First-principles data

Within DFT (r2SCAN), monoclinic Co4GeSi3 (No. 11) (no spin) is found to have a formation energy of -0.29 eV/atom.